Simulation summary

Q: What does r2SCAN, harmonic give for titanium(III) nitride (TiN)?
A: The minimum optical phonon frequency at q = 0 (r2SCAN, imaginary given as negative) is 522 cm^-1, the highest Γ-point phonon frequency without LO-TO splitting (r2SCAN) is 522 cm^-1, the lowest wavenumber of the cell-doubling phonons calculated with r2SCAN (negative if imaginary) is 187 cm^-1, the largest imaginary phonon frequency (r2SCAN, given as negative, 0 if none) is 0 cm^-1, the max. phonon freq. (r2SCAN) is 601 cm^-1 and the average phonon frequency (r2SCAN) is 393 cm^-1.

Task: estimate the r2SCAN meta-GGA result for Rh4Sc3Li in Im-3m, #229.
Answer: average volume per atom 15.6 A^3/atom

Q: What does r2SCAN meta-GGA give for IrYGe in Pnma, #62?
A: The shear modulus μ is 72 GPa and the elastic modulus is 185 GPa.

Q: What does r2SCAN with spin-orbit coupling give for ScHfSi2 in Amm2?
A: The r2SCAN average energy separation of spin-split bands at the Fermi level is 56 meV.

Task: estimate the r2SCAN meta-GGA result for MgZr3N in Pm-3m.
Answer: mean interband contribution to Im ε between 800 and 2500 nm 26.9, ⟨σ_abs⟩/V over the 700–1350 nm band for a small sphere in H₂O 5.5 μm² per μm³ and ⟨σ_abs⟩/V over the 400–700 nm band for a small sphere in H₂O 14.6 μm² per μm³

Task: estimate the r2SCAN meta-GGA result for SnHgRb2Te4 in I-42m, #121.
Answer: magnetic moment 0.00 μB/atom

Q: What does Boltzmann equation in r2SCAN give for La2MgGeO6 in P21/c (temperature: 300)?
A: The average lattice thermal conductivity at 300 K from the Boltzmann transport equation with r2SCAN is 3.55 W/(m K), the r2SCAN phonon thermal conductivity κ_ph in the direction of poorest heat conduction at 300 K is 2.82 W/(m K), the κ_L anisotropy (max/min) at 300 K from the r²SCAN phonon BTE is 1.40, the mean relative phonon linewidth at 300 K (BTE, r2SCAN) is 2.69 % and the coherence fraction κ_C/(κ_P + κ_C) at 300 K from r2SCAN BTE calculations is 13.63 %.

Q: What does r2SCAN meta-GGA give for AlZnSbTe in Pmc2_1, #26?
A: The average volume per atom is 29.0 A^3/atom.

Q: What does r2SCAN, harmonic give for Ni6CaSi4 in P-6m2, #187 (element: Ni)?
A: The minimum optical phonon frequency at q = 0 (r2SCAN, imaginary given as negative) is 115 cm^-1, the highest Γ-point phonon frequency without LO-TO splitting (r2SCAN) is 407 cm^-1, the lowest wavenumber of the cell-doubling phonons calculated with r2SCAN (negative if imaginary) is 77 cm^-1, the largest imaginary phonon frequency (r2SCAN, given as negative, 0 if none) is 0 cm^-1, the max. phonon freq. (r2SCAN) is 422 cm^-1 and the average phonon frequency (r2SCAN) is 245 cm^-1.

Q: What does DD-RSH-CAM with spin-orbit coupling give for CdBeS2 in Pna21?
A: The theoretical bandgap is 4.13 eV.

Task: estimate the HSE06 hybrid DFT result for Zn3Te2Se in Cc, #9.
Answer: theoretical E_g (direct) 2.08 eV, crystal density 5.44 g/cm³ and formation energy with respect to competing phases 14 meV/atom

Task: estimate the r2SCAN+rVV10 result for W3Ca2O8 in Cm, #8.
Answer: magnetic moment 0.00 μB/atom

Task: estimate the r2SCAN meta-GGA result for Ti(SeO3)2 in P21/c.
Answer: shear modulus μ 26 GPa and elastic modulus 66 GPa

Task: estimate the r2SCAN meta-GGA result for a (210)-oriented surface of IrNiSi in F-43m, #216 (spin-unpolarized).
Answer: E_surf 2.21 J/m²

Task: estimate the r2SCAN meta-GGA result for Ni12K2As7 in P-6, #174.
Answer: Fermi speed 2.28 10⁵ m/s

Task: estimate the r2SCAN+rVV10 result for a (110)-oriented surface of Bi2Ba4O in I4mm, #107.
Answer: E_surf 0.58 J/m²

Task: estimate the r2SCAN meta-GGA result for a (116)-oriented surface of Co2HfSi2 in I4/mmm, #139 (spin-unpolarized).
Answer: work function Φ 4.40 eV

Q: What does r2SCAN meta-GGA give for the (021) surface of Ti2NbO in Cmmm?
A: The E_surf is 2.19 J/m².

Q: What does phonons at Γ and the response to a field (r2SCAN) give for tristrontium diphosphide (Sr3P2) in I-42d, #122?
A: The static dielectric constant used in AMSET is 18.1 and the effective polar phonon frequency in energy units is 28 meV.

Task: estimate the the Bethe-Salpeter equation for an X-ray absorption spectrum (on r2SCAN's bands) result for Zr3Ho4O12 in P-1, #2 (remark: at one of O's 6 sites).
Answer: BSE absorption cross-section at the first O K-edge peak 1.96 Mb

Task: estimate the r2SCAN+rVV10 result for Al6CoGe2 in P-62m, #189.
Answer: E_form -0.11 eV per atom

Task: estimate the r2SCAN meta-GGA result for wurtz-stannite CdAg2GeS4.
Answer: magnetic moment 0.00 μB/atom

Q: What does r2SCAN meta-GGA give for Zr4N in Cmce, #64?
A: The mean interband contribution to Im ε between 800 and 2500 nm is 38.3, the ⟨σ_abs⟩/V over the 700–1350 nm band for a small sphere in H₂O is 4.7 μm² per μm³ and the ⟨σ_abs⟩/V over the 400–700 nm band for a small sphere in H₂O is 15.9 μm² per μm³.

Q: What does r2SCAN meta-GGA give for Pd2GdCaAs2 in P6_3/mmc, #194?
A: The average volume per atom is 20.9 A^3/atom.

Task: estimate the r2SCAN meta-GGA result for LuScN2 in R-3m.
Answer: shear modulus μ 158 GPa and elastic modulus 375 GPa

Q: What does r2SCAN meta-GGA give for VNaO2F2 in P2/c, #13?
A: The magnetic moment is 0.00 μB/atom.

Task: estimate the r2SCAN meta-GGA result for a (031)-oriented surface of Ta2SrNaO6F in Imma, #74.
Answer: E_surf 1.35 J/m²

Q: What does r2SCAN+rVV10 give for Bi3Sr3Li2 in Cmcm, #63 (remark: the magnetic order is undecided)?
A: The largest site-resolved magnetic moment is 0.08 μB, the saturation magnetisation μ_0M_s is 0.04 T and the magnitude of the spin polarization at the Fermi level is 4 %.

Task: estimate the r2SCAN, from the optical spectrum result for Sn2Hf5 in Cmcm, #63.
Answer: Drude plasma energy ħω_p 2.96 eV

Task: estimate the r2SCAN meta-GGA result for TiSn3O8 in Cmmm.
Answer: E_form -2.21 eV per atom

Task: estimate the r2SCAN meta-GGA result for Sc2AsTe in R-3m, #166.
Answer: magnetic moment 0.00 μB/atom

Task: estimate the r2SCAN+U result for Cr2Ga4O9 in P-3c1, #165.
Answer: crystal density 6.02 g/cm³